First-principles data

According to HSE06 hybrid DFT, magnesium cadmium platinum silicide (MgCdPt3Si) (space group #160) has a calculated VBM–CBM gap of 0.0 eV. According to SevenNet-l3i5 (machine-learned potential), Sc2AsSb (space group #74) has an atomic volume of 23 A^3/atom. At the MACE-MPA-0 (machine-learned potential) level, barium copper bismuth sulfide (BaCuBiS3) (space group #11) shows a ΔHf of -0.9 eV per atom. According to r2SCAN meta-GGA, the La-Mn-Al compound LaMnAl6 (space group #123) has a longitudinal sound speed in the polycrystalline material of 5.964 km/s, a vt (polycrystal) of 3.354 km/s and a θD from elastic constants of 412.1 K.